First-principles data

[RPBE ΔSCF on r2SCAN+rVV10 geometries] Ir(111) (clean surface), surface Ir atom (bonded to 9 Ir, and to N of the adsorbate; 0.2 Å above the adsorbate-free surface's top heavy atom; one of 2 alike) beside intact adsorbed Zr(NEtMe)4, coverage 0.63 × 10¹⁴ cm⁻² (remark: its lab check passed, but had no case like this): binding energy of the Ir 4f7/2 photoemission line (zero at the Fermi level, calibrated using one measured line) = 60.69 eV, XPS chemical shift of Ir 4f7/2 from the substrate component = -0.12 eV